Simulation summary

1. CaAgInSi2 (I-4m2, #119): DFT-r2SCAN theoretical bandgap 0.00 eV